{"compound": "wurtzite GaN", "space_group": "P63mc", "system": "P on N's site next to a vacancy of N, charge 0, spin 1/2, about Cs symmetry, nucleus: Ga with 4 N at 1.94 to 1.96 Å, 5.57 Å from the atom with the most spin, mean of 2 alike", "method": "DD-PBE0 on HSE06 geometries", "remark": "the isotropic part lacks core polarization", "⁶⁹Ga isotropic hyperfine coupling [MHz]": 37.8, "dipolar hyperfine coupling T(⁶⁹Ga) (A∥ = A_iso + 2T) [MHz]": 1.78}